First-principles data

At the r²SCAN ΔSCF on r²SCAN+rVV10 geometries level, a surface Ir atom (bonded to H and 9 Ir, and to Si of the adsorbate; 1.1 Å below the adsorbate-free surface's top heavy atom) beside reacted SiH4 (split into SiH2 (on Ir and O) and 2 × H (on Ir)) on (111) surface of iridium with 25% of its fcc hollows occupied by oxygen in a 2×2 superstructure (at a coverage of 0.98/nm²) (remark: its lab check passed, but had no case like this; other products may be lower) shows a core-level Ir 4f7/2 binding energy (from the Fermi level, calibrated to one measured line) of 60.72 eV, a core-level Ir 4f7/2 binding-energy shift (relative to the substrate's own line) of -0.09 eV, an initial-state part of the Ir 4f7/2 shift (relative to the substrate's own line) of -0.43 eV and a final-state (screening) part of the Ir 4f7/2 shift (relative to the substrate's own line) of 0.34 eV.